{"formula": "GeMn6Si", "sg": "P4/mmm, no. 123", "xc": "DFT (r2SCAN)", "elongation of the equilibrium shape": 1, "flatness of the equilibrium shape": 1.04, "mean surface energy of the equilibrium shape [J/m²]": 1.68, "formation energy of a 5 nm particle [eV per atom]": -0.050, "sphericity of the equilibrium shape": 0.92}